one-shot HSE06 on r2SCAN+rVV10 orbitals and geometries predicts that a free-standing Hf0.5Zr0.5O2 slab (parent phase: polar orthorhombic Pca21, orientation: (100), cation layers: 6) (polar axis c, Hf and Zr in alternate planes, 1×2 cell, bare, doped with 1 Ce for Hf per 51 Å² cell, dopants in the middle layers) (remark: not checked against measurements; the k-mesh can miss a band edge) has an ionisation energy at the face with the higher vacuum level before doping of 8.36 eV, an IE on the side of the slab with the lower vacuum level before doping of 8.11 eV, an E_A at the face with the higher vacuum level prior to doping of 3.83 eV, an EA of the face with the lower vacuum level before doping of 3.59 eV and a calculated band-gap energy (counting any surface states) of 4.5 eV.
one-shot HSE06 on r2SCAN+rVV10 orbitals and geometries predicts that a substrate-free GeO2 film (tetragonal rutile, P42/mnm) with (110) orientation and 8 layers of cations (without adsorbed species) (remark: not checked against measurements; the k-mesh can miss a band edge) has a VBM depth below the mean vacuum level of the two faces of 9.08 eV, an E_vac − E_CBM averaged over both faces of 5.73 eV and a calculated band-gap energy (counting any surface states) of 3.4 eV.
one-shot HSE06 on r2SCAN+rVV10 orbitals and geometries gives a free-standing (-111) film of 6 cation layers cut from monoclinic (P21/c) Hf0.5Zr0.5O2 (Hf and Zr in alternate planes, with 2 H2O taken up on each face, doped with 2 N for O and 1 O vacancy per 44 Å² cell, dopants in the outermost cation layer at the face with the higher vacuum level before doping) (remark: not checked against measurements; sensitive to the arrangement of H; the k-mesh can miss a band edge) an ionisation energy at the face with the higher vacuum level before doping of 6.38 eV, an IE on the side of the slab with the lower vacuum level before doping of 7.18 eV, an E_A at the face with the higher vacuum level prior to doping of 0.98 eV, an EA of the face with the lower vacuum level before doping of 1.79 eV and a calculated band-gap energy (counting any surface states) of 5.4 eV.
HSE06 on r2SCAN+rVV10 geometries gives a free-standing (-111) film of 3 cation layers cut from monoclinic (P21/c) HfO2 (with 4 H2O taken up on each face per 44 Å² cell) (remark: this method missed its lab check; some molecules are loosely bound and turn easily; sensitive to the arrangement of H; the k-mesh can miss a band edge) a depth of the bulk valence band maximum below the average of the two surface vacuum levels of 6.20 eV.